## BaSrHf2O6 (P4/mmm), +1% uniaxial strain along [001], other dimensions held
CHGNet 0.3.0+D3(BJ) (machine-learned potential) results
energy relative to the unstrained cell: 1.289 meV/atom
uniaxial stress, positive in tension: 2.942 GPa

## trigonal ordered HgS0.5Se0.5 (P3m1), -1.2% biaxial strain in the (0001) plane
Stillinger-Weber (force field) results
energy relative to the unstrained cell: 2.316 meV/atom
mean in-plane stress, positive in tension: -1.193 GPa

## alpha-lead monoxide, -1.5% biaxial strain in the (001) plane
PET-OMat-S+D3(BJ) (machine-learned potential) results
energy relative to the unstrained cell: 3.364 meV/atom
mean in-plane stress, positive in tension: -1.847 GPa

## rhombohedral Fe3PtNi3 (R3m), -1.2% biaxial strain in the (0001) plane
DFT (PBE) results
remark: doubtful
energy relative to the unstrained cell: 4.328 meV/atom

## hexagonal Sc2GaAlO6 (P-6m2), +1.5% biaxial strain in the (10-10) plane
MACE-MPA-0 (machine-learned potential) results
energy relative to the unstrained cell: 4.153 meV/atom
mean in-plane stress, positive in tension: 3.996 GPa

## orthorhombic GeSi2O6 (C222), +3% uniaxial strain along [010], other dimensions held
DFT (PBE) results
energy relative to the unstrained cell: 5.729 meV/atom
uniaxial stress, positive in tension: 4.142 GPa

## monoclinic Co2Ni3Cu2 (Cm), -0.8% uniaxial strain along [001]
EAM (force field) results
energy relative to the unstrained cell: 0.300 meV/atom
uniaxial stress, positive in tension: -1.063 GPa

## orthorhombic Mn2CoNi (Pmmm), -2% biaxial strain in the (001) plane
MEAM (force field) results
energy relative to the unstrained cell: 7.912 meV/atom
mean in-plane stress, positive in tension: -5.534 GPa

## rhombohedral ordered Ge0.2Si0.8 (R3m), -0.75% uniaxial strain along [11-20]
CHGNet 0.3.0 (machine-learned potential) results
energy relative to the unstrained cell: 0.252 meV/atom
uniaxial stress, positive in tension: -0.519 GPa

## tetragonal ScSi2TaO8 (I-4m2), -0.75% biaxial strain in the (110) plane
DFT (PBEsol) results
energy relative to the unstrained cell: 1.397 meV/atom
mean in-plane stress, positive in tension: -2.639 GPa

## monoclinic Pb2SiSe4 (P2_1/c), -0.75% biaxial strain in the (001) plane
PET-OMAD-S (machine-learned potential) results
energy relative to the unstrained cell: 0.198 meV/atom
mean in-plane stress, positive in tension: -0.152 GPa

## trigonal In6SbAs2P3 (P31m), +2% biaxial strain in the (0001) plane
DFT (PBE) results
energy relative to the unstrained cell: 7.621 meV/atom
mean in-plane stress, positive in tension: 2.036 GPa

## trigonal TiMoN2 (P3m1), -2% biaxial strain in the (0001) plane
PET-OMat-S (machine-learned potential) results
energy relative to the unstrained cell: 15.34 meV/atom
mean in-plane stress, positive in tension: -12.96 GPa

## BaCaTi2O6 (Fm-3m), -0.75% biaxial strain in the (111) plane
r2SCAN+SOC results
energy relative to the unstrained cell: 1.696 meV/atom
mean in-plane stress, positive in tension: -3.007 GPa

## monoclinic HfTiCo3GeSi3 (Pm), +2.25% shear strain between [010] and [001]
MACE-MPA-0 (machine-learned potential) results
remark: doubtful: it relaxed to a cell whose proportions differ from the given one's by over 8%
energy relative to the unstrained cell: 1.455 meV/atom
shear stress: 1.513 GPa

## orthorhombic CoCu (Pmm2), +1.5% biaxial strain in the (001) plane
MEAM (force field) results
energy relative to the unstrained cell: 4.030 meV/atom
mean in-plane stress, positive in tension: 4.420 GPa

## rhombohedral ordered Si0.5Ge0.5 (R-3m), -2% biaxial strain in the (0001) plane
DFT (PBE) results
energy relative to the unstrained cell: 10.57 meV/atom
mean in-plane stress, positive in tension: -3.949 GPa

## cubic CsBiO3 (Pm-3m), -2.4% uniaxial strain along [001], other dimensions held
DFT-LDA results
energy relative to the unstrained cell: 6.718 meV/atom
uniaxial stress, positive in tension: -5.570 GPa

## orthorhombic Mg2Pb3S4Se (Imm2), +1.5% shear strain between [001] and [100]
PET-OMat-S (machine-learned potential) results
energy relative to the unstrained cell: -1.793 meV/atom
shear stress: -0.134 GPa

## rhombohedral HgZnSeTe (R3m), -3% biaxial strain in the (10-10) plane, other dimensions held
PET-MAD-S 1.6 (machine-learned potential) results
energy relative to the unstrained cell: 19.00 meV/atom
mean in-plane stress, positive in tension: -3.728 GPa

## orthorhombic Cd3In (Immm), -0.8% uniaxial strain along [100]
DFT (PBEsol) results
remark: doubtful
energy relative to the unstrained cell: 0.639 meV/atom

## orthorhombic Cu4Ag2GaSn (Amm2), +2% biaxial strain in the (010) plane, other dimensions held
MACE-MPA-0 (machine-learned potential) results
energy relative to the unstrained cell: 7.197 meV/atom
mean in-plane stress, positive in tension: 3.564 GPa

## Ba4CaO5 (I4/mmm), -1.6% biaxial strain in the (100) plane
rigid-ion Morse (force field) results
energy relative to the unstrained cell: 3.592 meV/atom
mean in-plane stress, positive in tension: -1.891 GPa

## γ-Ba4Ta2O9 (P6_3/m), +1.2% biaxial strain in the (0001) plane
PET-OMAD-S (machine-learned potential) results
energy relative to the unstrained cell: 2.333 meV/atom
mean in-plane stress, positive in tension: 1.758 GPa

## monoclinic Sn2ZnO3 (C2/m), +1% biaxial strain in the (001) plane
r2SCAN meta-GGA results
energy relative to the unstrained cell: 1.396 meV/atom
mean in-plane stress, positive in tension: 1.586 GPa

## sphalerite-type cadmium(II) telluride, +0.5% uniaxial strain along [111]
MACE-MPA-0+D3(BJ) (machine-learned potential) results
energy relative to the unstrained cell: 0.129 meV/atom
uniaxial stress, positive in tension: 0.227 GPa

## trigonal ordered HgS0.625Se0.375 (P3m1), -0.8% uniaxial strain along [0001]
Stillinger-Weber (force field) results
energy relative to the unstrained cell: 0.372 meV/atom
uniaxial stress, positive in tension: -0.561 GPa

## rhombohedral lutetium orthoaluminate (R3m), -3% biaxial strain in the (0001) plane
DFT (PBE) results
energy relative to the unstrained cell: 17.59 meV/atom
mean in-plane stress, positive in tension: -8.370 GPa

## trigonal ordered GaAs0.5Sb0.5 (P3m1), +2% biaxial strain in the (0001) plane
DFT (PBE) results
energy relative to the unstrained cell: 7.699 meV/atom
mean in-plane stress, positive in tension: 2.228 GPa

## Sb2SeTe2, sheet, +1% biaxial strain in its plane
DFT (PBE) results
energy relative to the unstrained cell: 1.381 meV/atom
mean in-plane stress, positive in tension: 0.738 N/m

## rhombohedral AlBN2 (R3m), +1% biaxial strain in the (0001) plane, other dimensions held
DFT (PBE) results
energy relative to the unstrained cell: 2.823 meV/atom
mean in-plane stress, positive in tension: 5.569 GPa

## rhombohedral IrCo3GeSi3 (R3), +1% uniaxial strain along [11-20]
SevenNet-0 (machine-learned potential) results
energy relative to the unstrained cell: 0.560 meV/atom
uniaxial stress, positive in tension: 1.455 GPa